First-principles data

the study of a defect (r2SCAN+rVV10, against HSE06's band edges) gives a Be substitutional on Al in Al2SbP (I-42d) a formation energy of the dopant with the Fermi level at midgap of 0.36 eV.
the study of a defect (r2SCAN, against HSE06's band edges, with one trapped carrier's self-interaction removed) gives a Mg substitutional on Sc in SrSc2O4 (strontium scandate) (Cmcm) a formation energy of the dopant with the Fermi level at midgap of 0.22 eV.
the study of a defect (r2SCAN, against HSE06's band edges, with one trapped carrier's self-interaction removed) predicts that Ge on As's site in CsAlAs2SeS4 (P1) has a formation energy of the dopant with the Fermi level at midgap of 0.92 eV.
the study of a defect (r2SCAN, against HSE06's band edges) predicts that a Na substitutional on Ca in Ca4Sr4Ba4H5F19 (P-42m) has a formation energy of the dopant with the Fermi level at midgap of 1.50 eV.
the study of a defect (r2SCAN+rVV10, against HSE06's band edges, with one trapped carrier's self-interaction removed) predicts that a Li substitutional on Zn in Zn2AsBr (Pna2_1) has a formation energy of the dopant with the Fermi level at midgap of 1.28 eV.
the study of a defect (r2SCAN+rVV10, against HSE06's band edges) predicts that a Zn substitutional on In in InSbO4 (indium antimonate) (I4_1md) has a formation energy of the dopant with the Fermi level at midgap of 2.05 eV.
the study of a defect (r2SCAN+rVV10, against HSE06's band edges) gives Li on Zn's site in Zn2SbI (I-42d) a formation energy of the dopant with the Fermi level at midgap of 0.91 eV.
the study of a defect (r2SCAN, against HSE06's band edges) gives a Be substitutional on Al in Al25Y2N27 (F222) a formation energy of the dopant with the Fermi level at midgap of 1.11 eV.
the study of a defect (r2SCAN, against HSE06's band edges, with one trapped carrier's self-interaction removed) predicts that a Be substitutional on Al in AlZnON (P2_1/c) has a formation energy of the dopant with the Fermi level at midgap of 2.11 eV.
the study of a defect (r2SCAN, against HSE06's band edges) predicts that a Li substitutional on Zn in Zn2PCl (I-42d) has a formation energy of the dopant with the Fermi level at midgap of 1.49 eV.
the study of a defect (r2SCAN, against HSE06's band edges, with one trapped carrier's self-interaction removed) predicts that a Li substitutional on Zn in Zn5MgK2O7 (Pmn2_1) has a formation energy of the dopant with the Fermi level at midgap of 0.06 eV.
the study of a defect (r2SCAN+rVV10, against HSE06's band edges) predicts that Li on Zn's site in Zn6As3Br2Cl (Pbam) has a formation energy of the dopant with the Fermi level at midgap of 1.60 eV.
the study of a defect (r2SCAN, against HSE06's band edges) predicts that a Mg substitutional on Sc in ScBiO4 (P2/c) has a formation energy of the dopant with the Fermi level at midgap of 1.04 eV.